According to r²SCAN, a neutral Ba vacancy (site 1 of 2) in Ba2SrCaO4 (P2/m) (32-atom cell) has a total spin magnetic moment of the cell of 2 Bohr magnetons and a maximum atom-resolved spin moment of 0.450 Bohr magnetons. At the r²SCAN level, a tantalum-on-gallium substitution in InGaO3 II (site fraction 1/6) (remark: doubtful: the moment doesn't fit the electron count, so bands are partly filled on this k-mesh) shows a total spin magnetic moment of the cell of 0.563 Bohr magnetons and a maximum atom-resolved spin moment of 0.173 Bohr magnetons. According to GGA-PBEsol, a chromium-on-copper substitution in Cu2 Mg1 S4 Si1 (Pmn2_1) (site fraction 1/8) has a total spin magnetic moment of the cell of 5 Bohr magnetons and a maximum atom-resolved spin moment of 3.646 Bohr magnetons. According to r2SCAN-L, a manganese-on-chromium substitution in Ca1 Cr1 H6 Na1 (F-43m) (site fraction 1/4) has a total spin magnetic moment of the cell of 11 Bohr magnetons and a maximum atom-resolved spin moment of 2.787 Bohr magnetons. At the LDA level, As substituting for C in Sc4C3 (I-43d) (1 in 12) (remark: doubtful) shows a total spin magnetic moment of the cell of 0.000 Bohr magnetons and a maximum atom-resolved spin moment of 0.000 Bohr magnetons. At the GGA-PBEsol level, a neutral rubidium monovacancy (next to 8 Rb and 6 Sb) in Ag1 Rb5 Sb2 (R-3m) (32-atom supercell) (remark: doubtful: the moment doesn't fit the electron count, so bands are partly filled on this k-mesh) shows a total spin magnetic moment of the cell of 0.890 Bohr magnetons and a maximum atom-resolved spin moment of 0.038 Bohr magnetons. According to r2SCAN+D3(BJ), a mercury-on-aluminum substitution (6-fold site) in Al4 Bi2 O9 (Pbam) (site fraction 1/8) (remark: doubtful) has a total spin magnetic moment of the cell of 0.500 Bohr magnetons and a maximum atom-resolved spin moment of 0.131 Bohr magnetons. According to LDA, a chlorine-on-selenium substitution in Se1 Sn3 Te2 (P-3m1) (site fraction 1/4) (remark: doubtful) has a total spin magnetic moment of the cell of 0.000 Bohr magnetons and a maximum atom-resolved spin moment of 0.000 Bohr magnetons. At the AM05 level, Cd substituting for V (site 1 of 2) in MnV2ZrO6 (R3) (1 in 8) shows a total spin magnetic moment of the cell of 7 Bohr magnetons and a maximum atom-resolved spin moment of 4.401 Bohr magnetons. According to r2SCAN+rVV10, a neutral As vacancy in AuAsO4 (I-4) (48-atom cell) has a total spin magnetic moment of the cell of 5 Bohr magnetons and a maximum atom-resolved spin moment of 0.964 Bohr magnetons. At the GGA-PBEsol level, a neutral indium monovacancy (next to 1 As, 2 P and 1 Sb) in As1 In8 P6 Sb1 (Amm2) (32-atom supercell) (remark: doubtful) shows a total spin magnetic moment of the cell of 0.162 Bohr magnetons and a maximum atom-resolved spin moment of 0.014 Bohr magnetons. At the GGA-PBEsol level, a tin-on-antimony substitution in Ba3 P1 Sb2 (P-62m) (x_Sn = 8.33%) (remark: doubtful: the moment doesn't fit the electron count, so bands are partly filled on this k-mesh) shows a total spin magnetic moment of the cell of 0.504 Bohr magnetons and a maximum atom-resolved spin moment of 0.114 Bohr magnetons. According to LDA+U, a zinc-on-germanium substitution in scheelite-type ZrGeO4 (site fraction 1/4) has a total spin magnetic moment of the cell of 2 Bohr magnetons and a maximum atom-resolved spin moment of 0.242 Bohr magnetons. According to GGA-PBEsol, a neutral calcium monovacancy in Ca6 Ge1 O8 (Fm-3m) (30-atom supercell) has a total spin magnetic moment of the cell of 1.999 Bohr magnetons and a maximum atom-resolved spin moment of 0.298 Bohr magnetons. According to r2SCAN+SOC, a tantalum-on-magnesium substitution (site 1 of 2) in Mg2 O4 Si1 (P-3m1) (site fraction 1/8) has a total spin magnetic moment of the cell of 2.969 Bohr magnetons, a maximum atom-resolved spin moment of 1.986 Bohr magnetons and a maximum absolute local orbital moment of 0.231 Bohr magnetons. According to rVV10, a neutral Cl vacancy (site 2 of 2) in LaHCl2 (R3m) (28-atom cell) has a total spin magnetic moment of the cell of 1 Bohr magnetons and a maximum atom-resolved spin moment of 0.067 Bohr magnetons. At the r2SCAN+rVV10 level, a nitrogen-on-oxygen substitution (5-fold site) in Cr1 Li1 O4 Rb1 (P6_3) (site fraction 1/24) shows a total spin magnetic moment of the cell of 1 Bohr magnetons and a maximum atom-resolved spin moment of 0.589 Bohr magnetons. According to r²SCAN, Pt substituting for Ag (5-fold site) in Ag2HPO4 (P3112) (1 in 6) has a total spin magnetic moment of the cell of 1 Bohr magnetons and a maximum atom-resolved spin moment of 0.276 Bohr magnetons. According to LDA, a sulfur-on-fluorine substitution in sellaite (MgF2) (doped at 1 in 16, biaxially strained by -1% in the (001) plane) has a total spin magnetic moment of the cell of 1 Bohr magnetons and a maximum atom-resolved spin moment of 0.756 Bohr magnetons. According to GGA-PBEsol, a neutral gallium monovacancy (site 2 of 2) in Al1 Ga2 N3 (P31m) (36-atom supercell) has a total spin magnetic moment of the cell of 3 Bohr magnetons and a maximum atom-resolved spin moment of 0.525 Bohr magnetons. At the r²SCAN level, an arsenic-on-tellurium substitution (site 1 of 5) in Cd4 Mg2 Se1 Te5 (P3m1) (site fraction 1/15) (remark: doubtful: the moment doesn't fit the electron count, so bands are partly filled on this k-mesh) shows a total spin magnetic moment of the cell of 0.525 Bohr magnetons and a maximum atom-resolved spin moment of 0.100 Bohr magnetons. At the LC-ωPBE level, a tungsten-on-silicon substitution in ZnSiO3 ilmenite (site fraction 1/8) shows a total spin magnetic moment of the cell of 2 Bohr magnetons. At the r²SCAN level, a neutral fluorine monovacancy in Cl4 Cs2 F2 Mn1 (I4/mmm) (36-atom supercell) shows a total spin magnetic moment of the cell of 13 Bohr magnetons and a maximum atom-resolved spin moment of 3.470 Bohr magnetons. According to r²SCAN, a titanium-on-silicon substitution in Ni2 O4 Si1 (Fd-3m) (site fraction 1/4) has a total spin magnetic moment of the cell of 16 Bohr magnetons and a maximum atom-resolved spin moment of 1.673 Bohr magnetons. At the r2SCAN+rVV10 level, a neutral xenon interstitial defect in Mn1 O6 Ra1 Te1 (P312) (27-atom supercell) shows a total spin magnetic moment of the cell of 9 Bohr magnetons and a maximum atom-resolved spin moment of 2.600 Bohr magnetons. At the r²SCAN level, a magnesium-on-thallium substitution in Cl1 Tl1 (Fm-3m) (site fraction 1/16) (remark: doubtful) shows a total spin magnetic moment of the cell of 0.294 Bohr magnetons and a maximum atom-resolved spin moment of 0.010 Bohr magnetons. According to HISS, Mg7ReC12 (Cm) (far pair) (remark: doubtful) has a total spin magnetic moment of the cell of 0.500 Bohr magnetons and a maximum atom-resolved spin moment of 0.344 Bohr magnetons. At the r2SCAN+rVV10 level, a neutral fluorine interstitial defect in hexagonal LiMnBO3 (36-atom supercell) (remark: not the ground state) shows a total spin magnetic moment of the cell of 29 Bohr magnetons and a maximum atom-resolved spin moment of 4.282 Bohr magnetons. According to GGA-PBEsol, Y substituting for Hf in HfO2 (Pca21) (6.25% Y) (remark: doubtful: the moment doesn't fit the electron count, so bands are partly filled on this k-mesh) has a total spin magnetic moment of the cell of 0.845 Bohr magnetons and a maximum atom-resolved spin moment of 0.063 Bohr magnetons. According to vdW-DF, a phosphorus-on-oxygen substitution in Ba1 F1 Ga1 O4 Sr2 (I4/mcm) (site fraction 1/16) has a total spin magnetic moment of the cell of 1 Bohr magnetons and a maximum atom-resolved spin moment of 0.525 Bohr magnetons. At the AK13 level, a carbon-on-oxygen substitution in LiNbO3-type ZnSnO3 (site fraction 1/24) shows a total spin magnetic moment of the cell of 1.999 Bohr magnetons and a maximum atom-resolved spin moment of 0.819 Bohr magnetons. At the GAM level, a molybdenum-on-aluminum substitution in Al1 N1 (Fm-3m) (site fraction 1/27) shows a total spin magnetic moment of the cell of 3 Bohr magnetons and a maximum atom-resolved spin moment of 2.214 Bohr magnetons.